Computed values

Formula  Space group  Case  Theory  Remark  Formation enthalpy [eV atom⁻¹]
TaCrIrNi  Pmmm  -  r2SCAN  doubtful  -0.29
Ta2Mo4C3  C2/m, #12  C2/m order with 44% unlike pairs  PET-OMat-S (machine-learned potential)  -  -0.29
KBaP  F-43m, #216  -  RPA@r2SCAN  -  -0.83
In3Te4  C2/m  -  r2SCAN  doubtful: it includes the strain energy of another functional's geometry  -0.36